Calculated properties

Q: What does rev-vdW-DF2//r2SCAN+rVV10 give for a full inhibitor layer of FC6H4NH2 (bound by FC6H4NH2 + OH* → C6H5NF* + H2O) on amorphous SiO2 with 4.1 OH per nm² (1.45 nm² cell, 3.4 molecules per nm²) (remark: r2SCAN+rVV10 missed its lab check on layers' densities and losses; one patch of a glass that a learned potential made; the full layer is unfavourable at 200 °C and 100 Pa; the slab has a lower form; this layer may not form)?
A: The average energy change of the reaction per molecule is 0.18 eV and the reaction energy for refilling the vacancy left by the most weakly bound molecule is 0.29 eV.

Task: estimate the hybrid DFT (HSE06) result for Se_O in monoclinic hafnium oxide (ground-state configuration in each charge state) (remark: the supercell may bias an open shell's anisotropy; not checked against measurements).
Answer: shift of the defect formation energy on -1.5% hydrostatic volume change, q = -1, Fermi level pinned at the valence band maximum 179 meV, shift of the defect formation energy on +1.5% hydrostatic volume change, q = -1, Fermi level pinned at the valence band maximum -185 meV, formation energy at -2% (001) biaxial strain relative to the unstrained crystal, charge state -1, Fermi level at the valence band maximum 824 meV, formation energy at +2% (001) biaxial strain relative to the unstrained crystal, charge state -1, Fermi level at the valence band maximum -728 meV, ΔE^f (q = -1, EF = Ev, σ ∥ [100], ε = -1%) 83 meV and ΔE^f (q = -1, EF = Ev, σ ∥ [100], ε = +1%) -91 meV

Task: estimate the ωB97M-V//ωB97X-D3(BJ) result for the gas-phase dissociative ionization e⁻ + CH2(SiMe3)2 → (CH3)3SiCHSi(CH3)3 + H⁺ + 2 e⁻ (parent molecule: bis(trimethylsilyl)methane) (remark: not checked against measurements).
Answer: thermochemical threshold Eth(0 K) 17.65 eV

Task: estimate the ωB97M-V/SMD//B3LYP-D4 with 12 explicit outer waters result for the aqueous species CrO₃F⁻ (tetrahedrally coordinated, S = 0 state).
Answer: net IAO charge on the outer-sphere waters -0.20 e

Task: estimate the PBEsol ΔSCF on r2SCAN geometries result for an O atom (bonded to 4 Al at 1.89 to 2.03 Å; 3.9 Å into the amorphous Al2O3 from the electrode's outer plane) in a stack of amorphous Al₂O₃ capacitor with TiN(001) electrodes (remark: atoms' shifts narrowly missed their lab check; one small model of the interface; the stack has a lower, rebuilt form; the oxide's binding energies are probably too high).
Answer: O 1s core-electron binding energy (CEBE) from the Fermi level, with one-line calibration to experiment 532.69 eV

Task: estimate the CCSD(T)//ωB97X-D3(BJ) result for the gas-phase dissociative electron attachment e⁻ + SiH3(SiMe3) → SiH3 + SiMe3⁻ (remark: not checked against measurements).
Answer: thermochemical threshold Eth(0 K) 2.43 eV

Task: estimate the hybrid DFT (HSE06) result for self-trapped holes (a peroxide at charge +2) in amorphous Ga-Zn oxide (Ga:Zn = 1:1) (on atoms within a few Å of an O site at the top of the valence band, originally bonded to Zn at 1.91 Å, Zn at 1.99 Å, Zn at 2.02 Å, Zn at 2.05 Å) (remark: a learned potential made the glass; not checked against measurements, and a related check on crystals missed; one site in one model).
Answer: trap depth Ec − Et (2+/0) 2.44 eV and trap level Et − Ev (2+/0) 0.65 eV

Task: estimate the LAK on r2SCAN geometries result for an O atom (bonded to 4 In; 3.80 Å from the defect) at an O vacancy holding one H (charge +1; as H on metal; the missing O was bonded to 1 In, 1 Ga and 2 Zn; nearest metals Ga at 1.9 Å, Zn at 2.1 Å, Zn at 2.5 Å, In at 2.6 Å and Ga at 3.5 Å) in amorphous InGaZnO₄ cooled from the melt at 3 K/ps (remark: such values missed their lab check; a learned potential made the glass).
Answer: electric quadrupole coupling constant C_Q of the O-17 nucleus 1.49 MHz

Task: estimate the DFT (r2SCAN) result for an O atom (bonded to 4 In; 3.12 Å from the defect) at an O vacancy holding two H (charge 0; as two H on metals; the missing O was bonded to 3 In; nearest metals In at 2.0 Å, In at 2.2 Å, In at 2.5 Å, Zn at 2.6 Å and In at 3.6 Å) in amorphous mixed oxide of indium, gallium and zinc in the atomic proportions 3:1:1 (remark: not checked against measurements; a learned potential made the glass; with the core hole its sign may differ).
Answer: O 1s XPS binding energy shift (initial-state approximation) referenced to the mean of all O sites in the defect-free film 0.13 eV and initial-state O 1s core-level shift (CLS) from the same atom's binding energy in the pristine structure -0.11 eV

Q: What does rev-vdW-DF2 on r2SCAN+rVV10 geometries give for a lone Hf atom on free-standing graphene with a 4-vacancy cluster comprising one C site and its three adjacent sites (remark: not checked against measurements; leaving the opening costs more)?
A: The permeation barrier across the sheet, referenced to the landing site is 0.18 eV.

Task: estimate the r2SCAN molecular dynamics result for one impact of a neutral 25 eV He atom on clean (100) surface of tungsten (incidence: normal, impact parameters: 1.46 Å and 1.59 Å (two first-layer W atoms), slab temperature: 0 K, depth origin: topmost host atom, positive downward) (remark: one trajectory, not a mean).
Answer: ΔE_pot at 12.5 fs 13.18 eV, ΔE_pot at 15.7 fs 9.27 eV, ΔE_pot at 34.3 fs 10.11 eV, ΔE_pot at 44.2 fs 21.21 eV, ΔE_pot at 52.7 fs 8.92 eV and ΔE_pot at 78.7 fs 10.24 eV

Task: estimate the r2SCAN-D4//PBE0-D3(BJ) result for the gas-phase reaction InF3(NH3) → InF3 + NH3 (remark: this method missed its lab check).
Answer: DH_298 (bond dissociation enthalpy) 139.2 kJ mol⁻¹